Formula & Space group & Case & Method & Average hole effective mass (HSE06, no SOC) [m0] \\
\hline
InGaS3 & P61 & carriers: holes & HSE06 without spin-orbit coupling, averaged at 300 K, over all directions & 2.91 \\